Calculated properties

r2SCAN+SOC predicts that CsAgC2 (No. 123) has a volume of 30.4 Å³ per atom.

DFT-LDA predicts that Ag6CuNiIn4 (Cm) has a volume of 16.8 Å³ per atom.